LiRu₃S₆ [P3̄m1] was studied in PBE+D3(BJ), where its volume equals 15.8 Å³ per atom.